| formula | symmetry | functional | magnetic anisotropy energy [meV per magnetic atom] |
|---|---|---|---|
| W3Cr13 | Amm2 | r2SCAN + spin-orbit coupling | 0.14 |